r2SCAN gives HfSc3Si8 (space group Pmm2, No. 25) (remark: metallic, and in good metals electrons carry most of the heat) a K/G of 1.24, a longitudinal wave speed c_L of 6.87 km/s, a v_t of 4.29 km/s, a mean sound velocity v_m of 4.72 km/s, a T_Debye of 551 K and a κ_ph,min of 1.3 W m-1 K-1.
HSE06 gives Ra2ZnReO6 (space group Fm-3m) a maximum absolute local magnetic moment on Re (atomic-sphere integration) of 0.46 Bohr magnetons.
r²SCAN+rVV10 gives Bi3Mg3La (space group P63/m, No. 176) a magnitude of C_Q(Mg) of 4.95 MHz, a max. NQR freq. (Mg) of 1.41 MHz, an EFG V_zz (Bi) of 12.7 ×10²¹ V/m², an asymmetry parameter η of the Bi EFG tensor of 0.17, a magnitude of C_Q(Bi) of 129 MHz and a max. NQR freq. (Bi) of 21.5 MHz.
r2SCAN gives Ga3Au5Ba2 (space group P-4m2, No. 115) a spectral width of the indefinite-permittivity range of 0.00 eV and an interband ε_2 averaged over 800–2500 nm of 38.
r²SCAN+rVV10 shifted to the HSE06 gap gives Ba4AsPI2 (space group P2/m, No. 10) a refractive index in the long-wavelength limit of 2.37, an electronic contribution to the dielectric constant of 5.59, an index of refraction n for 589 nm light of 2.72, a static electronic birefringence of 0.009, a birefringence Δn at 589 nm of 0.036 and a threshold energy for direct absorption of 1 per micrometer of 1.86 eV.
r2SCAN gives ZnCu2MgSr2 (space group Ibam, No. 72) a bare conduction-electron plasma energy E_p of 4.24 eV, a minimum unscreened ħω_p over polarizations of 2.77 eV, a lowest-energy plasmon of 10.30 eV, a Q_LSP (−ε′/ε″) at 633 nm of 0.80, a solar absorptance of an opaque sample of 28 % and a daylight transmission at 10 nm thickness of 36 %.
r2SCAN predicts that AlZnBaSi2 (space group I-4m2, No. 119) has a Ba 5p orbital occupancy per atom of 5.9, a DOS-weighted average of E − E_F over occupied Ba 5p states of -14.03 eV, a Zn 3d orbital occupancy per atom of 10, a DOS-weighted average of E − E_F over occupied Zn 3d states of -7.97 eV, an Al 3p orbital occupancy per atom of 2.3 and a DOS-weighted average of E − E_F over occupied Al 3p states of -4.82 eV.
r2SCAN predicts that Al5Pd3Sr (space group Cmcm, No. 63) has an average Sr Bader charge of 1.45 e, an average Pd Bader charge of -2.88 e and an average Al Bader charge of 1.44 e.